Simulation summary

Zn3Cu2Ca (P6/mmm, No. 191), neutral copper vacancy, 36-atom cell, from the pure elements by HSE06 (remark: doubtful: it includes the strain energy of another functional's geometry) => formation energy 0.7 eV
PtIr3Zr2Si4 (P-4m2, No. 115), neutral interstitial zirconium, 30-atom cell, from the pure elements by PET-OMat-S (machine-learned potential) => formation energy 4.5 eV
Sn4Si3Ge5 (P3m1, No. 156), neutral germanium vacancy (next to 3 Si and 1 Sn), 36-atom cell, from the pure elements by MS1 (remark: doubtful: it includes the strain energy of another functional's geometry) => formation energy 1.9 eV
Ca2Au3Zn6 (P31m), neutral Ca vacancy, 33-atom cell, from the pure elements by r2SCAN (remark: doubtful) => formation energy 3.2 eV
GeSe (Cm, No. 8), neutral germanium vacancy (3-fold site), 30-atom cell, Ge-rich by r2SCAN => formation energy 0.6 eV
BiSb2Te4 (R-3m, No. 166), neutral bismuth vacancy, 28-atom cell, from the pure elements by r²SCAN+D3(BJ) (remark: doubtful) => formation energy -0.7 eV
Zn2HgCdSe4 (P1, No. 1), neutral cadmium-on-mercury antisite, 32-atom cell, from the pure elements by HSE06 (remark: doubtful: it includes the strain energy of another functional's geometry) => formation energy -0.9 eV
Sr4RuFe3O12 (P4/mmm), neutral Ru-on-Fe antisite (site 1 of 3), 40-atom cell, from the pure elements by PBEsol (remark: doubtful: the cell isn't fully relaxed) => formation energy 1.5 eV
Ag2Cr3TaS8 (R-3m), neutral Cr vacancy, 28-atom cell, from the pure elements by PET-OMat-S (machine-learned potential) => formation energy 3.3 eV
Au2CaBaAs2 (P-3m1, No. 164), neutral gold vacancy, 24-atom cell, from the pure elements by vdW-DF3-opt1 (remark: doubtful: it includes the strain energy of another functional's geometry) => formation energy 0.9 eV
Pb6STe5 (P-1), neutral S-on-Te antisite (site 3 of 3), 24-atom cell, from the pure elements by HSE06 (remark: doubtful: it includes the strain energy of another functional's geometry) => formation energy 0.0 eV
Co2Ru4NbTa (P4/mmm, No. 123), neutral niobium-on-tantalum antisite, 32-atom cell, from the pure elements by HSE06 (remark: doubtful: it includes the strain energy of another functional's geometry) => formation energy 0.3 eV
V3C2 (R-3c, No. 167), neutral carbon vacancy, 40-atom cell, V-rich by rVV10 (remark: doubtful: it includes the strain energy of another functional's geometry) => formation energy -0.1 eV
BiIr2Ca5 (Fmmm, No. 69), neutral iridium-on-calcium antisite (14-fold site), 32-atom cell, from the pure elements by PBEsol => formation energy 1.4 eV
Au7GaSn2Sb2 (I4/mmm), neutral Ga-on-Au antisite (10-fold site), 24-atom cell, from the pure elements by BEEF-vdW (remark: doubtful: it includes the strain energy of another functional's geometry) => formation energy -0.1 eV
Cu2SrB2O6 (I4/mcm, No. 140), neutral interstitial oxygen, 44-atom cell, from the pure elements by PBEsol (remark: not the ground state) => formation energy 0.3 eV
LaCa2Se3 (P-3m1, No. 164), neutral interstitial selenium, 24-atom cell, from the pure elements by PBEsol => formation energy 1.4 eV
InGaAl4Sb6 (Pm), neutral Al-on-In antisite, 48-atom cell, from the pure elements by r2SCAN => formation energy -0.1 eV
AlGa5InSb7 (Cm, No. 8), neutral gallium vacancy (site 5 of 5), 28-atom cell, from the pure elements by r²SCAN+D4 (remark: doubtful) => formation energy 2.5 eV
Al2RuTi (F-43m, No. 216), neutral ruthenium-on-aluminum antisite (next to 4 Al and 4 Ru), 32-atom cell, from the pure elements by r2SCAN => formation energy 2.3 eV
ordered Ta0.5Nb0.5Ge2 (C2/m, No. 12), neutral tantalum-on-niobium antisite, 48-atom cell, from the pure elements by PET-OMat-S (machine-learned potential) => formation energy 0.3 eV
NaAgF2 (P63/mmc), neutral Na-on-Ag antisite, 32-atom cell, from the pure elements by r2SCAN (remark: doubtful: it includes the strain energy of another functional's geometry) => formation energy -3.4 eV
Mn (P63/mmc, No. 194), neutral interstitial manganese, 36-atom cell, from the pure elements by MEAM (force field) => formation energy 1.9 eV
huntite-type Fe3LaB4O12, neutral iron vacancy, 40-atom cell, from the pure elements by HSE06 (remark: not the ground state; doubtful: it includes the strain energy of another functional's geometry) => formation energy 11.0 eV